DFT results

atomic Si adsorbed on Si-terminated NbSi2(10-12) precovered with 13.7 Si per nm², lateral cell area: 1.53 nm² by r2SCAN+rVV10//rev-vdW-DF2 (remark: the same calculation in rev-vdW-DF2 missed its lab check on clean surfaces; the surface itself rearranges; the layer has a lower arrangement that the search missed) => formation energy ΔE_f with respect to gaseous SiH4 and H2 -0.14 eV, ΔE_ads relative to the clean surface (positive = weaker adsorption) 0.10 eV
the reaction Ta(CH3)3Cl2* → Ta(CH2)(CH3)2Cl2* + H* on Si-terminated TaSi2(10-12) precovered with 6.5 I per nm², 1.53 nm² cell by harmonic transition-state theory on RPBE//rev-vdW-DF2 (remark: the surface itself rearranges; the layer rearranges into a higher form than its reference, and a lower one may exist; the search may have missed a lower arrangement of the layer; may be too fast, as any rise to the separated fragments isn't counted) => decadic logarithm of the reactive sticking coefficient at 300 °C in the absence of blocking by the layer -40.2
Ge-substituted diamond (Fd-3m, Ge/(Ge+C) = 1.56%, Ge content 2.8×10²¹ cm⁻³), regularly spaced neutral dopants, constrained to the pristine r2SCAN cell, no SO coupling by LAK on r2SCAN geometries (remark: not checked against measurements) => calculated undoped host band gap 4.748 eV, calculated HOMO–LUMO gap of the doped supercell over the sampled k-points 4.454 eV
amorphous oxide of In and Zn in the atomic ratio 2:1, O atom (bonded to 3 In and 1 Zn at 2.15 to 2.39 Å), melt-quench model no. 5, without defects by HSE06 on r2SCAN geometries (remark: such values missed their lab check; a learned potential made the glass; the sign means little, as η is near 1) => C_Q (e²qQ/h) of ¹⁷O -2.79 MHz
reaction Ir(MeCp)(chd)* + O* → Ir(cyclo[CH2CHCHCHCHCH])(MeCp)* + OH* on Ir(211) precovered with 7.7 O per nm², 1.82 nm² cell, chd: 1,3-cyclohexadiene by RPBE//rev-vdW-DF2 (remark: an adsorbate's ring lies on the surface, and has nearly left its metal; an adsorbed state may be short-lived; the barrier may be far too high, as the path may not begin at the reactant's lowest pose) => activation energy relative to the separately adsorbed reactants 2.31 eV
ZrSi2 (space group Cmcm), Mn migration by the vacancy mechanism, on Zr's site, paired with a vacancy of Zr, axes c < a < b by RPBE on r2SCAN geometries => local magnetic moment on Mn in the transition state 2.39 μ_B
amorphous oxide of Ga and Zn in the atomic ratio 1:1, Zn atom (neighbours O at 1.86, 1.90, 1.99 and 2.21 Å; nearest metal Zn at 2.68 Å; 2.4 Å from the defect) at interstitial H (charge +1; as a hydroxyl; nearest metals Zn at 2.4 Å, Zn at 2.4 Å, Zn at 2.4 Å, Zn at 2.7 Å and Ga at 2.7 Å) by HSE06 on r2SCAN geometries (remark: such values missed their lab check; a learned potential made the glass) => C_Q(⁶⁷Zn) 33.4 MHz, quadrupolar asymmetry parameter η_Q 0.48
monoclinic HfO2(001) on amorphous SiO2, O atom (bonded to 1 H at 1.03 Å, 1 Si at 1.63 Å and 1 Hf at 2.17 Å; bonded to the added H; 0.8 Å into the amorphous SiO2 from the interface) at interstitial H (charge +1; 0.6 Å into the amorphous SiO2 from the interface) in a stack by PBEsol ΔSCF on HSE06 geometries (remark: atoms' shifts narrowly missed their lab check; one small model of the interface; includes this model's interface dipole) => ΔE_B(O 1s) relative to the average inside defect-free monoclinic HfO2 2.41 eV, frozen-orbital (initial-state) contribution to the O 1s BE shift relative to the mean line of the defect-free monoclinic HfO2 interior 1.11 eV, final-state binding-energy shift ΔE_final of O 1s w.r.t. the interior average of pristine monoclinic-phase HfO2 1.30 eV
cubic Cu (space group Fm-3m, cubic), Bi solute atom at the (111) surface, Bi_ad bound to the close-packed B-step with a triangular microfacet, one adatom per 7.6 Å step length, non-reconstructed (332) vicinal slab, 11.7 Å terraces by PBEsol => Δz above the unrelaxed step-edge atoms 0.20 Å, lateral offset from the unrelaxed step edge toward the lower terrace 2.28 Å, closest Bi-Cu contact 2.69 Å
a-InGaZnO (In:Ga:Zn = 5:1:6), O atom (neighbours Zn at 1.95 Å (which has 4 O), Zn at 1.98 Å (4 O), In at 2.13 Å (5 O), Zn at 2.21 Å (4 O); 2.35 Å from the defect) at an O vacancy (charge +2; the missing O was bonded to 2 In and 2 Zn; nearest metals In at 2.2 Å, Zn at 2.5 Å, Zn at 2.5 Å, Zn at 2.9 Å and Zn at 3.2 Å) by LAK on r2SCAN geometries (remark: such values missed their lab check; a learned potential made the glass; includes a lasting rearrangement of the glass) => C_Q (e²qQ/h) of ¹⁷O 1.88 MHz, quadrupolar asymmetry parameter η_Q 0.56
a-InGaZnO (In:Ga:Zn = 4:2:3), In atom (bonded to 5 O; 3.64 Å from the defect) at an O vacancy holding two H (charge 0; as two H on metals; the missing O was bonded to 1 In, 1 Ga and 2 Zn; nearest metals Ga at 1.6 Å, Zn at 1.9 Å, In at 2.5 Å, Zn at 2.7 Å and Zn at 3.4 Å) by LAK on r2SCAN geometries (remark: such values missed their lab check, which had only other elements; a learned potential made the glass) => indium-115 quadrupolar coupling C_Q 226 MHz
(101) surface of α-cristobalite SiO2 with 4.9 Q³ silanols per nm², reaction O-BCl(OH)* + H2O → O-B(OH)2* + HCl (co-reactant's ligand exchange; following O-H* + BCl3 → O-BCl2* + HCl and then O-BCl2* + H2O → O-BCl(OH)* + HCl; the grafted B is bonded to one O of the surface), lateral cell size 1.63 nm² by HSE06-D3(BJ)//r2SCAN+rVV10 => E_LUMO − E_vac of the slab after reaction, with any gaseous byproduct removed -1.27 eV